Computed values

[r²SCAN+rVV10] Si2Cl6 on hydroxyl-covered β-Ga2O3(010), terminal OH density 5.8 nm⁻², bridging OH density 5.8 nm⁻², coverage 0.73 per nm², intact (remark: partly dissociated, with a bond stretched by over 18%; at best metastable, as a reacted form is lower in r2SCAN+rVV10; a bond of the surface opens): shortest Si(adsorbate)-O(surface) bond length = 1.62 angstrom, d_min(H···Cl) for O-H···Cl hydrogen bonds donated by the surface = 1.97 angstrom, largest Δd(Si-Cl) on adsorption = 0.382 angstrom, largest adsorption-induced change in Si-Si bond length = 0.035 angstrom